HSE06, on the structure from r²SCANh, of the electrons alone, at long wavelengths gives chalcopyrite CuBS$_2$ a HSE06 refractive index of 2.621 and a HSE06 birefringence of 0.044.

HSE06, on the structure from r²SCAN, of the electrons alone, at long wavelengths gives ZrBeN$_2$ [Pnma] a HSE06 refractive index of 2.622 and a HSE06 birefringence of 0.210.

HSE06, on the structure from r²SCAN, of the electrons alone, at long wavelengths gives TaHf$_2$LuO$_8$ [Cmc2$_1$] a HSE06 refractive index of 2.070 and a HSE06 birefringence of 0.084.

HSE06, on the structure from r²SCANh, of the electrons alone, at long wavelengths predicts that ZnGa2GeN4 [I-4] has a HSE06 refractive index of 2.278 and a HSE06 birefringence of 0.003.

HSE06, on the structure from r²SCAN, of the electrons alone, at long wavelengths predicts that Mg$_5$CaN$_4$ [P$\bar{3}$m1] has a HSE06 refractive index of 2.220 and a HSE06 birefringence of 0.113.